Computed values

| Crystal | Symmetry | Method | Formation energy [eV/atom] |
|---|---|---|---|
| NdCuAl | P-62m | PBEsol | -0.35 |
| ZrTiCo2 | P4_2/mmc, No. 131 | r2SCAN | -0.35 |